Computed values

We ran r²SCAN on W interface diffusion at the Ru(0001) ∥ TiN(111) CSL interface (N termination) (matched at 16:13 surface cells, rotated by 13.9°, TiN strained by 0.3% and 0.3%) (remark: this method missed its lab check; an idealized interface) and found that its migration energy of the W–vacancy pair on Ru sites along [2-1-10] is 2.70 eV and its migration energy of the W–vacancy pair on Ru sites along [01-10] is 2.70 eV.